Calculated properties

| Crystal | Case | Functional | Remark | N 1s CLS, final-state term (zero at the mean line inside defect-free Al0.25Ga0.75N) [eV] |
|---|---|---|---|---|
| Al0.25Ga0.75N with Si3N4 films on its polar faces | N atom (bonded to 2 H at 1.03 to 1.04 Å, 1 Si at 1.79 Å and 1 Ga at 1.99 Å; bonded to the added H; 1.2 Å into the amorphous Si3N4 from the interface at the metal face (0001) of Al0.25Ga0.75N) at interstitial H (charge +1; 1.8 Å into the amorphous Si3N4 from the interface at the metal face (0001) of Al0.25Ga0.75N) in a stack | PBEsol ΔSCF on HSE06 geometries | atoms' shifts narrowly missed their lab check; one small model of the interface; includes a wider rearrangement of the stack; a bond of the stack has broken; includes this model's interface dipole | 0.91 |